Computed values

O1 Se1 Sn1 Sr1 (space group Pnma)
functional: r²SCAN+rVV10
in-plane electron effective mass: 0.50 mₑ
m*_DOS (electrons): 0.96 mₑ
effective conduction band density of states (300 K): 2.4e+19 cm^-3
gap to the next-higher conduction band: 0.00 eV
mh*: 0.86 mₑ
in-plane hole effective mass: 1.6 mₑ

Br1 Se1 Y1 (space group Pmmn)
functional: r²SCAN+rVV10
in-plane electron effective mass: 0.96 mₑ
m*_DOS (electrons): 2.0 mₑ
effective conduction band density of states (300 K): 7e+19 cm^-3
gap to the next-higher conduction band: 0.00 eV
mh*: 0.82 mₑ
in-plane hole effective mass: 0.55 mₑ

Br8 H2 K1 Os1 (space group P-1)
functional: r²SCAN+rVV10
in-plane electron effective mass: 12 mₑ
m*_DOS (electrons): 8.3 mₑ
effective conduction band density of states (300 K): 6e+20 cm^-3
energy offset of the next same-spin conduction band: 0.00 eV
mh*: 2.4 mₑ
in-plane hole effective mass: 2.1 mₑ

Cl5 K1 (space group Cm)
functional: r²SCAN+rVV10
in-plane electron effective mass: 5.4 mₑ
m*_DOS (electrons): 6.2 mₑ
effective conduction band density of states (300 K): 3.9e+20 cm^-3
gap to the next-higher conduction band: 0.33 eV
mh*: 2.3 mₑ
in-plane hole effective mass: 1.7 mₑ